Calculated properties

formula, method, result
reaction Al(N(CH3)2)* + H* → Al* + HN(CH3)2* on Al-terminated Al3Ta(110), rev-vdW-DF2, "d(Al–N) at the transition state for the bond being cleaved 3.07 Å; N-H bond length in the transition state (forming bond) 1.64 Å; magnitude of the imaginary vibrational wavenumber at the saddle point, slab kept rigid 956 cm^-1; transition-state net Bader charge of the adsorbate -0.43 e; zero-point vibrational energy correction to the forward reaction barrier -0.06 eV"
the reaction Al(N(CH3)2)(C2H5)* → Al(C2H5)* + N(CH3)2* on Al-terminated γ-TiAl(110), rev-vdW-DF2, "d(Al–N) at the transition state for the bond being cleaved 3.33 Å; magnitude of the imaginary vibrational wavenumber at the saddle point, slab kept rigid 71 cm^-1; transition-state net Bader charge of the adsorbate -0.88 e; zero-point vibrational energy correction to the forward reaction barrier -0.04 eV"